Simulation summary

aluminum nitride, Al-site Au, charge +2, spin 1, about C3v symmetry, nucleus: N with 3 Al at 1.96 Å and 1 Au at 2.07 Å, 3.21 Å from the atom with the most spin by HSE06 => p-orbital spin population in the atom's PAW sphere 0.003 electrons
monoclinic hafnium oxide, Ba-S pair (Ba_Hf–S_O), charge +1, spin 1/2, on the O site with 3 Hf at a mean 2.08 Å, about C1 symmetry, nucleus: O with 1 S at 2.02 Å and 3 Hf at 2.14 to 2.22 Å, 2.02 Å from the atom with the most spin by HSE06 (remark: this charge is never the stable one) => p-orbital spin population in the atom's PAW sphere 0.151 electrons
hafnon (hafnium silicate), Al-P pair (Al_Si–P_Si), charge +1, spin 1/2, about Cs symmetry, nucleus: O with 1 Al at 1.81 Å and 2 Hf at 2.20 to 2.33 Å, with the most spin by HSE06 => p-orbital spin population in the atom's PAW sphere 0.671 electrons
magnesium oxide, B-F pair (B_Mg–F_O), charge +1, spin 1/2, about Cs symmetry, nucleus: O with 5 Mg at 1.97 to 2.06 Å, 2.77 Å from the atom with the most spin, mean of 2 alike by HSE06 => p-orbital spin population in the atom's PAW sphere 0.022 electrons
alpha-alumina, La-Zn pair (La_Al–Zn_Al), charge 0, spin 1/2, about C1 symmetry, nucleus: O with 2 Al at 1.87 to 1.91 Å, 1 Zn at 2.06 Å, 1 O at 2.14 Å and 1 La at 2.19 Å, 2.14 Å from the atom with the most spin by HSE06 => p-orbital spin population in the atom's PAW sphere 0.304 electrons
monoclinic ZrO2 [P21/c], Sc on Zr's site next to interstitial H, charge +1, spin 1/2, about C1 symmetry, nucleus: O with 2 Zr at 2.18 to 2.21 Å and 1 Sc at 2.27 Å, with the most spin by HSE06 (remark: a lower, rearranged state exists) => p-orbital spin population in the atom's PAW sphere 0.656 electrons
β-gallium oxide [C2/m], Li-Sn pair (Li_Ga–Sn_Ga), charge 0, spin 1/2, on the Ga site with 6 O at a mean 2.00 Å and the Ga site with 6 O at a mean 2.00 Å, about C1 symmetry, nucleus: O with 2 Ga at 1.90 to 2.05 Å and 1 Li at 2.15 Å, with the most spin by HSE06 => p-orbital spin population in the atom's PAW sphere 0.707 electrons
β-Si3N4 [P63/m], interstitial Rh, charge -2, spin 1/2, about C3h symmetry, nucleus: N with 3 Si at 1.73 to 1.78 Å and 1 Rh at 2.55 Å, 2.55 Å from the atom with the most spin, mean of 3 alike by HSE06 (remark: this charge is never the stable one) => p-orbital spin population in the atom's PAW sphere 0.034 electrons